| formula | system | functional | remark | E_B(W 4f7/2) (E_F = 0, calibrated to one experimental line) [eV] | XPS chemical shift of W 4f7/2 from the substrate component [eV] | W 4f7/2 CLS in the initial-state approximation, relative to the substrate peak [eV] | final-state contribution to the W 4f7/2 core-level shift relative to the substrate peak [eV] |
|---|---|---|---|---|---|---|---|
| bare W(110) | surface W atom (bonded to 10 W, and to N and C of the adsorbate; 0.1 Å above the adsorbate-free surface's top heavy atom) beside intact adsorbed 1,2,4-triazole, coverage 0.88 per nm² | r2SCAN ΔSCF on r2SCAN+rVV10 geometries | its lab check passed, but had no case like this | 31.47 | 0.08 | 0.20 | -0.12 |